{"compound": "PbCd7Be8Te16", "space_group": "P-4", "system": "interstitial H", "method": "r²SCAN+rVV10, against HSE06's band edges", "H⁺ interstitial formation energy at the valence band edge [eV]": 1.80}
{"compound": "Li16O7(O2)", "space_group": "I4/mmm", "system": "(301) surface", "method": "r2SCAN meta-GGA", "surface energy [J/m2]": 0.66}
{"compound": "In4SSe5", "space_group": "I-4m2", "method": "HSE06 hybrid DFT", "computed bandgap energy [eV]": 0.69}
{"compound": "As3GaIn2Te2Zn2", "space_group": "C2", "method": "r²SCAN+rVV10", "shallow-donor binding energy in the hydrogenic effective-mass approximation [meV]": 4.4, "hydrogenic donor radius [Å]": 121.7, "static permittivity εs in the screened Coulomb potential of a point charge": 13.3}
{"compound": "Sc2AsS", "space_group": "P63/mmc", "method": "r2SCAN meta-GGA", "average volume per atom [Å³ per atom]": 19.3}
{"compound": "BiLu4O36Ta11", "space_group": "P-1", "method": "r²SCANh", "computed band gap in the presence of spin-orbit coupling [eV]": 3.43, "density [g/cm^3]": 9.11, "formation energy with respect to competing phases [meV/atom]": 35}
{"compound": "Mn31SbO32", "space_group": "Cm", "method": "r²SCAN+U", "average volume per atom [Å³ per atom]": 11.2}
{"compound": "CuPd2Ta", "space_group": "P4/mmm", "method": "r2SCAN meta-GGA", "magnetic moment [μB per atom]": 0.00}